DFT results

Li2MgSiS2Te2 (space group C2) by WC → me* 0.26 m0